DFT results

tetragonal Zn$_2$GeSiN$_4$ in I-4, #82 was studied in r2SCAN, where its mean on site force constant (Zn) equals 167 N/m, its mean on site force constant (Ge) equals 457 N/m, its mean on site force constant (Si) equals 537 N/m and its mean on site force constant (N) equals 347 N/m.
Within r2SCAN, LuB2C in Pbam is found to have an energy of formation of -0.62 eV/atom.
tetragonal inverse spinel magnesium orthostannate (temperature: 600 K) was studied in r2SCAN, where its lattice thermal conductivity within one 100 nm grain (a) equals 4.4 W/(m K), its lattice thermal conductivity within one 100 nm grain (b) equals 4.4 W/(m K) and its lattice thermal conductivity within one 100 nm grain (c) equals 4.8 W/(m K).
Within r2SCAN, cooperite (platinum(II) sulfide) is found to have a percent change of axes for 1 percent of volume (a) of 0.47 and a percent change of axes for 1 percent of volume (c) of 0.05.
rhombohedral Zn$_2$FeSbO$_6$ in R3, #146 was studied in r2SCAN+U and HSE06, where its highest polar longitudinal frequency equals 724 cm-1.
monoclinic MnFe$_3$Te$_4$ (manganese iron telluride) in Cm, #8 was studied in r2SCAN+U and HSE06 (remark: signs depend on the cell's orientation), where its piezoelectric strain coefficient (d31) equals 3.3 pC/N, its piezoelectric strain coefficient (d32) equals -1.9 pC/N, its piezoelectric strain coefficient (d33) equals -0.5 pC/N and its piezoelectric strain coefficient (d35) equals -1.5 pC/N.
Within r2SCAN, BiZn2SbO6 in R3 is found to have a refractive indices for light polarised (across c) of 2.135 and a refractive indices for light polarised (along c) of 2.160.
triclinic FeZrF$_6$ (iron zirconium fluoride) in P-1, #2 was studied in r2SCAN+U, where its mean on site force constant (Fe) equals 189 N/m, its mean on site force constant (Zr) equals 471 N/m and its mean on site force constant (F) equals 118 N/m.
Within r2SCAN, HgBeS2 in Pna21 is found to have a mean phonon frequency (Hg) of 62 cm-1, a mean phonon frequency (Be) of 467 cm-1 and a mean phonon frequency (S) of 265 cm-1.
Within r2SCAN + SOC, positive charge carriers (holes) in ilmenite-type zinc metasilicate is found to have a Seebeck coefficient at 600 K (doping 1e+18 per cm³) of 886 μV/K, a Seebeck coefficient at 600 K (doping 1e+19 per cm³) of 687 μV/K, a Seebeck coefficient at 600 K (doping 1e+20 per cm³) of 489 μV/K and a Seebeck coefficient at 600 K (doping 1e+21 per cm³) of 292 μV/K.
Within r2SCAN+U+rVV10, α-chromium tetrafluoride in P4$_2$/mnm, #136 (remark: without LO-TO splitting) is found to have a top optical phonon of 823 cm-1.
Within r2SCAN + SOC, tetragonal Sn$_4$GeTe$_5$ in I4, #79 (remark: The undoped crystal's own electrons and holes change the coefficient by 10 μV/K or more up to 10¹⁹ per cm³ at 600 K and up to 10²⁰ at 900 K, and the second set's often at heavier doping and lower temperature too. Those values hang on the gap, and on giving electrons and holes the same relaxation time. r2SCAN usually makes a gap too narrow. HSE06 gives these bands a gap of 0.35 eV) is found to have a undoped conductivity over relaxation time (a, 300 K) of 0.037 ×10¹⁸ per Ω m s, a undoped conductivity over relaxation time (a, 600 K) of 1.2 ×10¹⁸ per Ω m s, a undoped conductivity over relaxation time (a, 900 K) of 5.5 ×10¹⁸ per Ω m s, a undoped conductivity over relaxation time (c, 300 K) of 0.015 ×10¹⁸ per Ω m s, a undoped conductivity over relaxation time (c, 600 K) of 0.43 ×10¹⁸ per Ω m s and a undoped conductivity over relaxation time (c, 900 K) of 2.0 ×10¹⁸ per Ω m s.